Computed values

| crystal | symmetry | case | theory | remark | result |
|---|---|---|---|---|---|
| YAl$_{3}$N$_{4}$ | Cm, No. 8 | interstitial Co atom, alloy with ordered site occupancies | r2SCAN with HSE06 band edges | a lower state may be missing; less sure for a partly filled d or f shell; a charge may not be stable; the host's gap may be too narrow | transition level above valence band (+2/+1) 1.37 eV; transition level below conduction band (+2/+1) 2.34 eV |
| methyl-terminated amorphous SiO$_{2}$ with residual OH (2.8 Si-CH$_{3}$ and 1.4 OH per nm²), a model of SiOCH | - | reaction O-H* + RuCpEt(CO)2 → O-Ru(C5H5)(CO)2* + C2H6 (RuCpEt(CO)2 = dicarbonyl(cyclopentadienyl)(ethyl)ruthenium), supercell area of 1.45 nm² | ωB97M-V//r2SCAN+rVV10 | r2SCAN+rVV10 missed its lab check on barriers; a lower path may exist; one patch of a glass that a learned potential made; the slab may have a lower form | activation barrier (from the adsorbed state) 1.52 eV; transition-state energy (relative to the separated reactants) 0.74 eV |